harmonic transition-state theory on RPBE//rev-vdW-DF2 gives the elementary step SiH₃CH₃* → SiH₂CH₃* + H* on TaSi₂(101̄2) (Si termination) with N(CH₃)₂ pre-adsorbed at 3.9 per nm² (surface cell area 1.53 nm²) (remark: the surface itself rearranges; the layer rearranges into a higher form than its reference, and a lower one may exist; getting through the layer probably has a higher barrier) a log10 of the backward rate constant in s⁻¹ (300 °C, per site at unit coverages) of 5.9 and a log10 of the reaction probability per collision from the gas (300 °C, if the layer doesn't block it) of -12.1.
r2SCAN+rVV10 predicts that the reaction O-H* + SiMe2Cl2 → O-SiMe2Cl* + HCl (first ligand exchange) on α-cristobalite SiO₂(101) surface with 4.9 single silanol groups/nm² (1.63 nm² supercell) (remark: so low a frequency is only rough) has a lower bound on the transition state's imaginary frequency of 87 cm-1.
ωB97M-V//r2SCAN+rVV10 gives B₂H₆ adsorbed on F-terminated Si(100)-(2×1) with one F per dimer atom (non-dissociative adsorption, θ = 0.85 nm⁻²) (remark: not checked against measurements) an adsorption energy (negative if bound) of -0.29 eV.
HSE06 on r2SCAN geometries gives an H atom (of a hydroxyl; nearest O at 1.007 and 1.60 Å; its O has Zn at 1.99 Å (which has 4 O), Zn at 2.03 Å (4 O), Zn at 2.10 Å (4 O)) at interstitial H (charge -1; as a hydroxyl; nearest metals Zn at 2.4 Å, Zn at 2.4 Å, Zn at 2.5 Å, Zn at 2.6 Å and Ga at 2.7 Å) in amorphous Ga-Zn-O with Ga:Zn = 1:1 (remark: such values missed their lab check, which had only other elements; a learned potential made the glass; metals trap two of the electrons; includes a lasting rearrangement of the glass) a quadrupole coupling C_Q of ²H of 0.174 MHz and a field-gradient asymmetry η of 0.00.
G₀W₀@r2SCAN + r2SCAN relaxation energies gives Pd on Pb's site in Pb2ZrTiO6 in R3m (on the 3a site with 9 O neighbours at a mean 2.77 Å) (remark: a lower state may be missing; less sure for a partly filled d or f shell; a charge may not be stable; the host's gap is unsure; not converged with the cell's size; not checked against measurements) a transition level above valence band (0/-1) of 2.58 eV and a transition level above valence band (-1/-2) of 2.73 eV.
r2SCAN+rVV10 gives the reaction Ge-S + HBr → Ge-Br + H-S of one molecule with one Ge-S bond in glassy GeS₂ (representative scissile bond of 2.27 Å, attacked Ge center 4-fold coordinated by S, departing S 2-fold by Ge with a bond angle of 82°) (remark: a learned potential made the glass; rough, as the saddle's unstable mode wasn't resolved) a zero-point correction to the transition-state energy (relative to the free gas and the empty glass) of 0.06 eV.
r2SCAN ΔSCF on r2SCAN+rVV10 geometries predicts that an O atom (in C9H21O3Ti; bonded to C and Ti, and to Hf of the surface) of the adsorbed product of the step O-H* + Ti(OiPr)4 → O-Ti(OiPr)3* + iPrOH on non-crystalline HfO₂ carrying 6.7 OH per nm² of surface (adsorbed at a surface density of 0.84 × 10¹⁴ per cm²) (remark: not checked against measurements; one small patch, and a learned potential made the glass; the product may have lower forms) has a core-level O 1s binding-energy shift (relative to O bonded to C and Ti in gaseous Ti(OiPr)4) of -0.80 eV, an initial-state part of the O 1s shift (relative to O bonded to C and Ti in gaseous Ti(OiPr)4) of 0.10 eV and a final-state (screening) part of the O 1s shift (relative to O bonded to C and Ti in gaseous Ti(OiPr)4) of -0.90 eV.
TASK on r2SCAN geometries gives hexagonal GaN (P63mc) in which In substitutes for 1.39% of the Ga (dopant concentration 6.1×10²⁰ cm⁻³) (periodically repeated neutral dopants, lattice constants fixed at the undoped r2SCAN values, no SOC) (remark: not checked against measurements) a theoretical band gap of the undoped host of 2.982 eV and a theoretical gap between the doped cell's filled and empty bands (at the sampled k-points) of 2.954 eV.
DFT-r2SCAN predicts that a Zn atom (bonded to 4 O; 2.16 Å from the defect) at an O vacancy (charge +2; the missing O was bonded to 2 Ga and 1 Zn; nearest metals Zn at 2.2 Å, In at 2.5 Å, Ga at 2.7 Å, Ga at 3.0 Å and Zn at 3.2 Å) in amorphous 2:3:1 indium-gallium-zinc oxide (remark: such values missed their lab check; a learned potential made the glass) has a quadrupole coupling C_Q of ⁶⁷Zn of 25.7 MHz and a field-gradient asymmetry η of 0.26.
rev-vdW-DF2//r2SCAN+rVV10 gives the reaction H2O(g) → OH* + H* (dissociative adsorption; OH goes to the Sn atom and H to the Ge atom) at the two atoms of one dimer (bare Ge and bare Sn) on otherwise H-passivated Ge(001)-2×1 surface (2.56 nm² surface cell) (remark: not checked against measurements) an adsorption energy before reaction (negative if bound) of -0.50 eV and a reaction energy (from the separated reactants to the product) of -0.64 eV.
DFT-r2SCAN gives a Ti-for-Si substitution paired with a Mg-for-Si substitution in 4H-silicon carbide (4H polytype, charge -1, C1 symmetry, local vibrational mode: the 3rd highest of 4, mostly of atoms other than the defect's Mg, in a phonon gap) (remark: its lab check passed, but had no case like this) an isotope shift of the harmonic wavenumber (²⁶Mg in place of ²⁴Mg at the defect's Mg) of -2.0 cm-1 and an isotope shift of the harmonic wavenumber (¹³C in place of ¹²C at a C 2.06 Å from the defect's Mg) of -16.2 cm-1.
RPBE//rev-vdW-DF2 gives Ni(CO)₃/NiAl(100) (Al-terminated) (remark: the same calculation in rev-vdW-DF2 missed its lab check; some starts fell apart, so it may be short-lived) a formation energy (against Ni(s), CH4(g), H2O(g) and H2(g)) of 4.96 eV.